Calculated properties

Compound; Symmetry; expt.; Theory; ΔEf [eV per atom]
AZTS; I-42m, no. 121; -; r²SCAN; -0.48
SrMgGa4; P6/mmm; -; r²SCAN; -0.36
Na3BiO4; P2/c; formation enthalpy = -291 kcal/mol (298 K); r²SCAN; -1.53
Ag2MgSiSe4; Pc, no. 7; -; r²SCAN; -0.63
LaPt6B2; P6/mmm, no. 191; -; r²SCAN; -0.76
SiAsS; P-1; -; r2SCAN+rVV10; -0.36
AgAsS2; Pnma, no. 62; -; HSE06+D3; -0.11
orthorhombic CaHfO3; Pnma; formation enthalpy = -425.1 kcal/mol (298 K); HSE; -3.46
SrWN3; P1; -; r²SCAN; -0.82
NiVO3; P-1, no. 2; -; r2SCAN+U; -1.98
MgCu2Si; Fm-3m, no. 225; -; r²SCAN; -0.02
CsCd; P-1; -; r2SCAN+rVV10; -0.03
Ti6Ga2O; Fm-3m, no. 225; -; r²SCAN; -0.95
Mg2Hg2OF6; Fd-3m; -; r²SCAN; -2.65
MgAg6Sn; P4/mmm, no. 123; -; r2SCAN+rVV10; -0.04
Ca2Ge3O8; C2/m, no. 12; -; r²SCAN; -2.36
BiScO4; P2/c, no. 13; -; r²SCAN; -2.14
YCuW2O8; P2/c; -; r2SCAN+rVV10; -2.50
Ca2Co(SO3)3; P-1, no. 2; -; r2SCAN+U; -2.04
Pr5GeSi2; I4/mcm, no. 140; -; r²SCAN; -0.71
Cs2TeO3; P321; -; HSE; -1.46
Sc3InS6; R3, no. 146; -; r²SCAN; -1.80
Y3Pd2Au3; P4/mmm; -; r²SCAN; -0.90
Pd2Ag; Immm; -; r²SCAN; -0.03